## gaseous MoCp2, name: bis(cyclopentadienyl)molybdenum
G0W0@ωB97X-D3(BJ)//ωB97X-D3(BJ) results
remark: not checked against measurements
binding energy of occupied level 1 (counted from the highest, with levels of like energy grouped): 5.7 eV
binding energy of occupied level 2 (counted from the highest, with levels of like energy grouped): 6.5 eV
binding energy of occupied level 3 (counted from the highest, with levels of like energy grouped): 6.8 eV
binding energy of occupied level 4 (counted from the highest, with levels of like energy grouped): 7.0 eV
binding energy of occupied level 5 (counted from the highest, with levels of like energy grouped): 8.5 eV
binding energy of occupied level 6 (counted from the highest, with levels of like energy grouped): 9.6 eV